With DFT (r2SCAN), we obtain for Ba2Pt3O8 (R-3m) a mass-specific isochoric heat capacity at 298 K of 0.252 J/(g K).

Calculations on Ba6SrZrB6O18 (R-3, No. 148) with DFT (r2SCAN) yield a mass-specific isochoric heat capacity at 298 K of 0.410 J/(g K).

With DFT (r2SCAN), we obtain for KHoW2O8 (C2/c) a mass-specific isochoric heat capacity at 298 K of 0.322 J/(g K).

With r²SCAN+rVV10, we obtain for Al2ZnTeSe3 (P1, No. 1) a mass-specific isochoric heat capacity at 298 K of 0.331 J/(g K).

Calculations on Cd2CaSb2 (P-3m1, No. 164) with r²SCAN+rVV10 yield a mass-specific isochoric heat capacity at 298 K of 0.239 J/(g K).

Calculations on HfInSbO6 (P-31c, No. 163) with DFT (r2SCAN) yield a mass-specific isochoric heat capacity at 298 K of 0.330 J/(g K).

With r²SCAN+U, we obtain for CoSb2O6 (P-31m, No. 162) a mass-specific isochoric heat capacity at 298 K of 0.410 J/(g K).

Calculations on ZnCu2SiTe2Se2 (C2, No. 5) with DFT (r2SCAN) yield a mass-specific isochoric heat capacity at 298 K of 0.296 J/(g K).

Calculations on MgBi2Se4 (R-3m, No. 166) with r²SCAN+rVV10 yield a mass-specific isochoric heat capacity at 298 K of 0.223 J/(g K).

Calculations on Ag2SeO3 (P21/c, No. 14) with DFT (r2SCAN) yield a mass-specific isochoric heat capacity at 298 K of 0.367 J/(g K).

With DFT (r2SCAN), we obtain for Be2KB3O7 (C2/c, No. 15) a mass-specific isochoric heat capacity at 298 K of 0.883 J/(g K).

With DFT (r2SCAN), we obtain for Sc2Zn2O5 (R3m, No. 160) a mass-specific isochoric heat capacity at 298 K of 0.587 J/(g K).